First-principles data

1. a shorted capacitor of wurtzite Al0.67Sc0.33N (0001) between Mo(110) electrodes, 8 cation planes thick, ordered alloy with zigzag chains of the rarer cation, bcc Mo strained to fit the film, abrupt single-domain model, with Nb in place of the metal of the electrode's first plane at its top interface: RPBE on r2SCAN+rVV10 geometries (remark: not checked against measurements; such voltages were far off in lab checks, mostly with the wrong sign) built-in voltage (Φ_Bn,top − Φ_Bn,bottom)/q at D = 0 -0.20 V
2. wurtzite-structured Al0.67Sc0.33N(0001) thin film with ruthenium (0001) top and bottom electrodes shorted together, 8 cation planes thick, ordered alloy with zigzag chains of the rarer cation, hcp Ru strained to fit the film, abrupt single-domain model, with 1/3 N added for each outermost cation at its top interface: PBEsol on r2SCAN+rVV10 geometries (remark: not checked against measurements; such voltages were far off in lab checks, mostly with the wrong sign) built-in voltage (Φ_Bn,top − Φ_Bn,bottom)/q at D = 0 0.36 V
3. MFM capacitor at V = 0 (film: Pca21 Hf0.5Zr0.5O2 (001), both electrodes: Mo (110)), 8 cation planes thick, ordered alloy, bcc Mo strained to fit the film, abrupt single-domain model, polarization counted from cubic fluorite, with W in place of all the outermost cations and 1 O added for each outermost cation at its top interface: r2SCAN+rVV10 (remark: not checked against measurements; such voltages were far off in lab checks, mostly with the wrong sign) built-in voltage (Φ_Bn,top − Φ_Bn,bottom)/q at D = 0 0.55 V
4. short-circuited CoSi2(001)/Hf0.5Zr0.5O2(001)/CoSi2(001) capacitor with a ferroelectric Pca2_1 film and Si-terminated electrodes, 8 cation planes thick, ordered alloy, fluorite-type CoSi2 strained to fit the film, abrupt single-domain model, polarization counted from cubic fluorite, with 1/2 O removed and 1/2 F added for each outermost cation at its top interface: RPBE on r2SCAN+rVV10 geometries (remark: not checked against measurements; the electrode is strained by up to 5.1%; such voltages were far off in lab checks, mostly with the wrong sign) built-in voltage (Φ_Bn,top − Φ_Bn,bottom)/q at D = 0 -0.04 V
5. a shorted capacitor of polar (Pca21) Hf0.5Zr0.5O2 (001) between O-ended IrO2(100) electrodes, 8 cation planes thick, ordered alloy, rutile IrO2 strained to fit the film, abrupt single-domain model, polarization counted from cubic fluorite, with 1/2 O removed and 1/2 F added for each outermost cation at its top interface: LDA on r2SCAN+rVV10 geometries (remark: not checked against measurements; an electrode reconstructed; such voltages were far off in lab checks, mostly with the wrong sign) built-in voltage (Φ_Bn,top − Φ_Bn,bottom)/q at D = 0 -0.39 V
6. a shorted capacitor of polar (Pca21) HfO2 (001) between W(110) electrodes, 8 cation planes thick, bcc W strained to fit the film, abrupt single-domain model, polarization counted from cubic fluorite, with 1/2 N added for each outermost cation at its top interface: r2SCAN+rVV10 (remark: not checked against measurements; such voltages were far off in lab checks, mostly with the wrong sign) built-in voltage (Φ_Bn,top − Φ_Bn,bottom)/q at D = 0 -0.10 V